DFT results

Pt4SeS7 (Pm) was studied in TM (remark: doubtful: it includes the strain energy of another functional's geometry), where its energy relative to the composition-weighted average of PtS2 and PtSe2 in their R-3m forms equals 2.900 meV/atom. Within HSEsol, Li2Ba2ThS5 (C2/m) is found to have a computed band gap Eg of 2.63 eV. Within HSEsol, a neutral vacant Y site in YAu2GaAl (P4/nmm) (cell size N_atoms = 30) is found to have a DOS within ~0.4 eV of EF of 0.363 states/eV per atom. A neutral S vacancy (9-fold site) in Bi2OS2 (Cmc21) (30-atom cell, from the pure elements) was studied in r2SCAN, where its E_f equals 2.30 eV. Within PBEsol+D3(BJ), a (11-20)-oriented slab of In4P3As (≈10-Å-thick layer, film plane {110} in the underlying cubic frame) is found to have a computed band gap Eg of 0.96 eV. A neutral Co-on-Nb antisite in NbCoTe2 (P3m1) (36-atom cell) was studied in r2SCAN+rVV10, where its total spin moment ms of the cell equals 4 μB and its highest spin moment of any atom equals 2.112 μB. Within HSE06, an atomically thin sheet of NiPSe3 (C2/m) (thickness 1 layer) (remark: not the ground state) is found to have a highest spin moment of any atom of 1.463 μB. Within HSE06, a (10-10)-oriented slab of Zr8NO2 (thickness t ≈ 12 Å (ordered-cell indices)) is found to have a DOS within ~0.2 eV of EF of 0.614 states/eV per atom. Within HSE06, the (11-20) facet of WMo3Ru4 (P-6m2) (6.9 Å thick) is found to have an E_vac − EF of 4.12 eV. Within PET-OMat-S (machine-learned potential), Ag substituting for Rh in Ir2RhGa4 (I4/mmm) (1 in 4) is found to have a substitutional energy of 1.75 eV. Te substituting for Sb (next to 2 Ga and 2 In) in InGaAsSb (Cm) (11.1% Te) was studied in PBEsol, where its computed E_LUMO − E_HOMO equals 0.000 eV. Within PBEsol+DMFT, a Ni-on-Mn substitution in MnCo2Ge (Fm-3m) (1 in every 8 substituted) is found to have a largest screened d-shell local moment in the paramagnetic phase of 3.411 μB and a maximum instantaneous local moment of a d shell of 3.590 μB. Within r2SCAN, HfTiAg10 (I4/mmm) is found to have a V/N of 17.6 Å³ per atom. Neutral Cu on the In site (10-fold site) in CaCu4In8 (C2/m) (cell size N_atoms = 26) was studied in LDA, where its DOS within ~0.4 eV of EF equals 0.335 states/eV per atom. Within vdW-DF-cx, a neutral Ag self-interstitial in Sr2Pd3AgBi4 (P-4m2) (cell size N_atoms = 30) is found to have a DOS within ~0.4 eV of EF of 0.410 states/eV per atom. Within PBEsol, V4Ru4Ir5 (I4/m) (remark: without LO-TO splitting) is found to have a highest Γ-point phonon frequency of 274 cm^-1. Within PBEsol, SrMn2Ge2 (Fmmm) (remark: doubtful: it relaxed to a cell whose proportions differ from the given one's by over 8%) is found to have a computed band gap Eg of 0.00 eV. Hf3S2SeTe3 (Cm) was studied in r2SCAN+D3(BJ), where its DOS within ~0.2 eV of EF equals 0.091 states/eV per atom. A neutral H interstitial in TiNb2Al2 (P4/mbm) (cell size N_atoms = 30) was studied in r2SCAN, where its largest displacement magnitude among host-lattice atoms equals 0.075 Å. Within r2SCAN, a Mn-on-W substitution in Ta3W2Ru (P4/mmm) (1 in every 8 substituted) is found to have an a of 3.186 Å, a unit-cell parameter c of 9.618 Å, an average distance from the dopant site to its 8 nearest neighbors of 2.737 Å and a volume change per atom of -1.223 %. Zr2Ti2PdAu (I-4m2) was studied in HSE06, where its DOS within ~0.4 eV of EF equals 0.502 states/eV per atom and its energy relative to the composition-weighted average of Zr4PdAu and Ti4PdAu in their P4/mmm forms equals 44.33 meV/atom. The (11-20) facet of Ru2Ir2CuAl3 (R-3m) (6.3 Å thick) was studied in HSE06 (remark: doubtful: it includes the strain energy of another functional's geometry), where its surface energy σ equals 2.47 J/m^2. A sheet of Sn3S4Se2 was studied in PBEsol+D3(BJ), where its E_vac − E_VBM equals 6.24 eV. Within r2SCAN, Ba2Pt5Au5 (Pmmm) (remark: doubtful: the k-mesh, or the interpolation on it, may be too coarse) is found to have an a of 4.470 Å, a unit-cell edge length b of 5.630 Å and a unit-cell parameter c of 9.830 Å.